When a vacuum-separated Hf<sub>0.5</sub>Zr<sub>0.5</sub>O<sub>2</sub> (100) slab containing 6 cation planes and constructed from the antipolar orthorhombic structure (space group Pbca) (indices based on a 10.0 × 5.2 × 5.1 Å unit cell, layered Hf/Zr ordering, 1 adsorbed NH<sub>3</sub> per face, 27 Å² surface cell) is calculated with LDA on r2SCAN+rVV10 geometries (remark: not checked against measurements; the bare film is only metastable), the energy change from the bare film (per NH3 taken up, negative if favorable) is -1.867 eV.
When boron arsenide in F-43m (under [221] uniaxial tensile stress) is calculated with RPBE, the true tensile stress (at 15% tensile strain) is 25.6 GPa and the true tensile stress (at 17.5% tensile strain) is 24.8 GPa.
We ran PBEsol ΔSCF on r2SCAN+rVV10 geometries on a surface O atom (bonded to H and Si, and to Y of the adsorbate; donating an H bond to O; 0.1 Å below the adsorbate-free surface's top heavy atom) beside the adsorbed product of the step O-H* + Y(MeCp)3 → O-Y(MeCp)2* + MeCpH on silanol-terminated SiO<sub>2</sub> (α-cristobalite, (101) face) with 4.9 single ≡Si–OH sites per nm² (coverage = 0.61/nm2) (remark: its lab check passed, but had no case like this; the product may have lower forms) and found that its core-level O 1s binding energy (from the vacuum level of the adsorbate-free surface, calibrated to one measured line) is 538.96 eV and its core-level O 1s binding-energy shift (relative to the substrate's own line) is 1.02 eV.
We ran r2SCAN with HSE06 band edges on Gd<sub>Mg</sub> in ordered Mg<sub>0.25</sub>Zn<sub>0.75</sub>Se in P-43m (ordered alloy, elemental reference states for all atomic chemical potentials) (remark: the guest's 4f shell is frozen; not checked against measurements) and found that its formation energy with Fermi level in mid gap is -0.78 eV and its most stable charge with Fermi level in mid gap is 1 e.
We ran rev-vdW-DF2 on atomic O on the Cu(100) surface (the most weakly bound atom of an adsorbed layer of 5.1 O atoms/nm² (3 per cell), with the others left on the surface, most stable site) and found that its height of O above the clean surface's top atoms is 0.90 Å, its distance from O to the nearest Cu is 1.90 Å, its distance from O to the nearest other O of the layer is 3.61 Å and its Bader charge of O is -0.98 e.
When TaO(OH)<sub>3</sub>(H<sub>2</sub>O)<sub>2</sub> + C<sub>6</sub>H<sub>9</sub>N<sub>3</sub>O<sub>2</sub> = TaO(C<sub>6</sub>H<sub>8</sub>N<sub>3</sub>O<sub>2</sub>)(OH)<sub>2</sub> + 3 H<sub>2</sub>O (aqueous) (ligand, in any protonation state: L-histidinate) is calculated with r2SCAN-D4/SMD//B3LYP-D4 with no outer waters (remark: not checked against measurements, and ωB97M-V/SMD's mean absolute error on binding constants is 9.3 log units), the log10 of the equilibrium constant at 25 °C is 7.8.
When the bcc Mo Σ11 (113)[1-10] symmetric tilt grain boundary containing Ag (solute at the most compressed Mo site of the GB, 1 atom per 0.99 nm²) is calculated with DFT-r2SCAN (remark: this method missed its lab check), the segregation energy from a substitutional site in bulk Mo (negative if bound) is -0.57 eV.
We ran r2SCAN+rVV10 on atomic F on a single SnS<sub>2</sub> sheet (1T polytype, isolated adatom) (remark: this method missed its lab check on barriers) and found that its hopping diffusion barrier in the easiest direction is 0.487 eV.
We ran r2SCAN+rVV10 on one Xe atom in amorphous TiSi2O6 (at one cell's lowest site, centred 3.24 Å from the nearest atom of the undisturbed glass, closest contact Xe to O 3.39 Å, at rest) (remark: a learned potential made the glass; bonds of the glass change) and found that its Bader charge of Xe is 0.04 e, its largest displacement of an atom of the glass is 0.72 Å and its strain energy of the glass is 0.04 eV.
We ran r2SCAN+rVV10 on one adsorbed zirconium atom at a step with a triangular microfacet (B type) on the (111) surface of iridium (remark: this method missed its lab check on metal adatoms; the program warned about an electronic state) and found that its adsorption energy at the step's foot, from the free atom (negative if bound) is -8.776 eV.
We ran LAK on r2SCAN geometries on an In atom (bonded to 6 O; 3.78 Å from the defect) at an O vacancy (charge 0; the missing O was bonded to 2 In and 2 Ga; nearest metals In at 1.8 Å, Ga at 2.1 Å, Ga at 2.1 Å, In at 2.6 Å and Ga at 3.3 Å) in amorphous indium gallium oxide with an atomic In:Ga ratio of 1:2 (remark: such values missed their lab check, which had only other elements; a learned potential made the glass) and found that its quadrupole coupling C_Q of ¹¹⁵In is -257 MHz.
We ran DFT-r2SCAN on interstitial N at the Σ5 (310)[001] symmetric tilt grain boundary in θ-CuAl2 (segregant areal density 2.2 nm^-2) (remark: may include another fault beside the boundary) and found that its shortest N-Al distance is 1.87 Å and its expansion normal to the boundary, relative to the clean one is 0.11 Å.
When the reaction O-Ti(NMe2)3* → O-TiH(NMe2)2* + MeN=CH2 (β-hydride elimination; following O-H* + Ti(NMe2)4 → O-Ti(NMe2)3* + HNMe2; the grafted Ti is bonded to one O of the surface) on hydroxylated anatase TiO<sub>2</sub>(001) with 4.7 terminal OH/nm² (1.28 nm² supercell) is calculated with rev-vdW-DF2//r2SCAN+rVV10 (remark: not checked against measurements; the saddle may be that of another motion; the starting surface has a lower form), the activation barrier is 2.08 eV, the reverse barrier (from the adsorbed products) is 0.38 eV and the overall barrier (largest rise from any state to a later one, desorption included) is 2.51 eV.
When Co<sub>Si</sub> in 3C-silicon carbide (3C polytype, charge 0, spin 1/2, about Cs symmetry, nucleus: Si with 4 C at 1.88 to 1.90 Å, 3.08 Å from the atom with the most spin, mean of 2 alike, the lower in isotropic coupling's size of 2 such) is calculated with PBEsol on HSE06 geometries (remark: another electronic state than HSE06's; the isotropic part lacks core polarization), the isotropic ²⁹Si hyperfine coupling a is -1.52 MHz and the axial ²⁹Si hyperfine coupling b (A∥ = a + 2b) is 0.02 MHz.
We ran HSE06 on r2SCAN geometries on an O atom (of a hydroxyl; neighbours Zn at 1.97 Å (which has 5 O), Zn at 2.05 Å (5 O), Zn at 2.09 Å (5 O); H at 0.969 Å; 0.97 Å from the defect) at interstitial H (charge +1; as a hydroxyl; nearest metals Zn at 2.4 Å, Zn at 2.5 Å, Zn at 2.5 Å, Zn at 2.6 Å and Zn at 2.6 Å) in amorphous indium zinc oxide with an atomic In:Zn ratio of 1:5 (remark: such values missed their lab check; a learned potential made the glass; includes a lasting rearrangement of the glass) and found that its quadrupole coupling C_Q of ¹⁷O is -6.69 MHz and its field-gradient asymmetry η is 0.11.
When the reaction Si2Cl6* → SiCl2SiCl3* + Cl* on Si-terminated C54-TiSi2(111) precovered with 8.8 Cl per nm² (1.36 nm² cell) is calculated with r2SCAN+rVV10//rev-vdW-DF2 (remark: the same calculation in rev-vdW-DF2 missed its lab check on clean surfaces' barriers; the layer has a lower arrangement that the search missed; the surface itself rearranges; counts from the reactant's rearranged layer; the search may have missed a lower arrangement of the layer; may include a further rebuilding of the surface), the energy of the transition state relative to the gas-phase reactant is 1.68 eV.
When the etch step NF3(g) → F (on 1 Si) + NF2 (on 1 Si) (NF3 breaking its N-F bond) on bare silicon (111) surface, 2×2 adatom–rest-atom reconstruction (1.54 nm² supercell) is calculated with RPBE//r2SCAN+rVV10 (remark: not checked against measurements), the adsorption energy before reaction (negative if bound) is 0.11 eV and the reaction energy (from the separated reactants to the product) is -4.16 eV.
We ran RPBE//r2SCAN+rVV10 on the reaction OH* + NH3 → NH2* + H2O (surface group's replacement) on hydroxylated (010) surface of β-Ga<sub>2</sub>O<sub>3</sub> with terminal and bridging OH densities of 5.8 and 5.8 nm⁻², respectively (1.37 nm² supercell) (remark: not checked against measurements) and found that its adsorption energy before reaction (negative if bound) is -0.42 eV, its reaction energy (from the separated reactants to the separated products) is 0.31 eV, its reaction energy (from the separated reactants to the adsorbed products, before desorption) is 0.17 eV and its desorption energy of the gaseous product is 0.14 eV.
When an interface-adjacent H interstitial in the Si<sub>3</sub>N<sub>4</sub>/GaN(1-100) heterostructure (2.2 Å deep on the GaN side of interface 2, q = +1 bonds to 1 N, q = -1 bonds to 3 Ga) is calculated with TASK (remark: one site in one model; its rebonding leaves an atom further out short of a bond; the same calculation in HSE06 missed its lab check), the transition level above valence band of GaN (+1/-1) is 2.54 eV.
When the recoil ejection of GeCl from the surface of initially bare Ge(100), with buckled dimers (p(2×2)), then modified (added HCl: 3.1 per nm²) (kick along the outward normal to the group GeCl as a whole, which has 3 Ge-Ge bonds to the surface and whose Ge lies 2.03 Å below the highest atom, 1.28 nm² cell at 0 K) is calculated with r2SCAN+rVV10 on r2SCAN geometries (remark: the same calculation in r2SCAN missed its lab check on differences between elements' cohesive energies), the frozen-atom removal energy (to take neutral GeCl far away with every atom frozen) is 5.33 eV.
We ran PBEsol on HSE06 geometries on the Ca<sub>Ga</sub>–Mn<sub>Ga</sub> pair in wurtzite gallium(III) nitride in P6<sub>3</sub>mc (charge 0, spin 3/2, about Cs symmetry, nucleus: Ca with 4 N at 2.21 to 2.29 Å, part of the defect, 3.17 Å from the atom with the most spin) (remark: the isotropic part lacks core polarization) and found that its isotropic ⁴³Ca hyperfine coupling a is -0.74 MHz and its axial ⁴³Ca hyperfine coupling b (A∥ = a + 2b) is 0.06 MHz.
We ran DFT-r2SCAN on the Ag<sub>Cd</sub>–P<sub>Te</sub> pair in zinc-blende cadmium telluride in F-43m (q = +2) (remark: such values missed their lab check, which had only other elements) and found that its initial-state Te 3d binding-energy shift from the perfect crystal (mean over 2 atoms 4.9 Å from the defect's centre) is 0.60 eV, its initial-state Te 3d binding-energy shift from the perfect crystal (mean over 2 atoms 5.0 Å from the defect's centre) is 0.55 eV, its initial-state Cd 3d binding-energy shift from the perfect crystal (mean over 2 atoms 5.1 Å from the defect's centre) is 0.37 eV, its initial-state Te 3d binding-energy shift from the perfect crystal (one atom 5.8 Å from the defect's centre) is 0.39 eV and its initial-state Cd 3d binding-energy shift from the perfect crystal (one atom 5.8 Å from the defect's centre) is 0.32 eV.
We ran DFT-r2SCAN on Mn substituting for Si at the (111) twin boundary in MnP-type NiSi (substituting for Si 1.1 Å from the boundary plane, one solute atom per 1.14 nm²) (remark: not checked against measurements) and found that its segregation energy from a substitutional site in bulk NiSi (negative if bound) is 0.37 eV.
When Te on O's site in wurtzite ZnO in P63mc (charge +1, spin 1/2, about C1 symmetry, nucleus: O with 4 Zn at 1.94 to 2.00 Å, 3.21 Å from the atom with the most spin) is calculated with r2SCAN on HSE06 geometries (remark: in a test radical the isotropic part was over 25% off the all-electron value), the isotropic ¹⁷O hyperfine coupling a is -17.7 MHz and the axial ¹⁷O hyperfine coupling b (A∥ = a + 2b) is -9.85 MHz.